{"formula": "a free-standing (111) film of 5 cation layers cut from polar orthorhombic (Pca21) ZrO2", "case": "polar axis c, with 1 × (O replaced by 2 F) on each face per 46 Å² cell", "xc": "PBEsol on r²SCAN+rVV10 geometries", "remark": "not checked against measurements", "energy of the parent bulk crystal relative to the bulk monoclinic (P21/c) phase [meV per cation]": 52.3}